Calculated properties

At the DFT-LDA level, CaMgZnAl (F-43m) (at 1.5 GPa) shows a density of electronic states g(E) within roughly 0.2 eV on either side of the Fermi level of 0.293 states/eV per atom and a ⟨vF⟩ of 9.224 10⁵ m/s. At the DFT-LDA level, SnGePAs (R3m) shows a density of electronic states g(E) within roughly 0.2 eV on either side of the Fermi level of 0.370 states/eV per atom and a ⟨vF⟩ of 7.636 10⁵ m/s. At the GGA-PBEsol level, iridium monosilicide (IrSi) (P4/nmm) shows a density of electronic states g(E) within roughly 0.2 eV on either side of the Fermi level of 0.670 states/eV per atom. At the r2SCAN+rVV10 level, HfTiGe (I4/mmm) shows a density of electronic states g(E) within roughly 0.2 eV on either side of the Fermi level of 0.839 states/eV per atom. At the HSE level, Zr3AlC2N2 (P3m1) shows a density of electronic states g(E) within roughly 0.2 eV on either side of the Fermi level of 0.196 states/eV per atom. According to GGA-PBEsol, La3RuSb (Pm-3m) has a density of electronic states g(E) within roughly 0.2 eV on either side of the Fermi level of 0.864 states/eV per atom, a Hill shear modulus of 24.09 GPa, an E_VRH of 63.68 GPa, a Poisson's ratio (Voigt–Reuss–Hill average) of 0.322, a polycrystalline P-wave velocity of 3.638 km s⁻¹ and a transverse acoustic velocity vT in polycrystalline form of 1.865 km s⁻¹. At the HSE level, ordered Ti2Se0.5S0.5 (P-6m2) (remark: doubtful: the average over energy may be far from the value at the Fermi level itself, and can even change the other way) shows a density of electronic states g(E) within roughly 0.2 eV on either side of the Fermi level of 0.429 states/eV per atom. According to HSE06+D3(BJ), InBi (P4/nmm) has a density of electronic states g(E) within roughly 0.2 eV on either side of the Fermi level of 0.207 states/eV per atom.